Calculated properties

Formula  System  Functional  Remark  Energy change on moving the solute from a substitutional site in bulk Mo to the segregation site [eV]
Bi impurity at the bcc Mo Σ7 (321)[-111] symmetric tilt GB  one solute per 0.93 nm² of GB, occupying the Mo site that is most compressed  DFT (r2SCAN)  this method missed its lab check  -0.67